Calculated properties

r2SCAN+rVV10 predicts that lillianite (Pb3Bi2S6) has a cohesive energy per atom of 3.55 eV/atom.

r²SCAN gives monoclinic BaIn2O4 (P21/c) a cohesive energy per atom of 4.75 eV/atom.